1. Ti-V-W-Cd compound Ti2V5W2Cd5 (space group P4/mmm, no. 123): r2SCAN B0 105 GPa
2. Ti-Pd compound TiPd3 (space group P63/mmc, no. 194): r2SCAN B0 196 GPa
3. zirconium niobium nickel silicide (ZrNbNi3Si) (space group R3m, no. 160): r2SCAN B0 194 GPa
4. cesium thorium telluride (CsTh2Te3) (space group P-3m1, no. 164): r2SCAN B0 40 GPa
5. thorium aluminum carbide (ThAl4C4) (space group I4/m, no. 87): r2SCAN B0 172 GPa
6. manganese tantalum nitride (MnTaN2) (space group Cmcm, no. 63): r2SCAN B0 223 GPa
7. Cu-Cd-Ga compound Cu3Cd2Ga (space group P4132, no. 213): r2SCAN B0 113 GPa
8. magnesium hafnium beryllium boride (Mg3HfBe2B26) (space group P-1, no. 2): r²SCAN+rVV10 B0 180 GPa
9. CuGa2Si4O12 (space group P21, no. 4): r²SCAN+U+rVV10 B0 62 GPa
10. w-boron nitride (space group P63mc, no. 186): r2SCAN B0 392 GPa; vs experiment: bulk modulus 410 GPa (wurtzite)
11. zinc sulfide (Zn24S23) (space group Pm, no. 6): LDA B0 82 GPa
12. potassium sodium cadmium telluride (KNaCdTe2) (space group Cmc21, no. 36): r²SCAN+rVV10 B0 22 GPa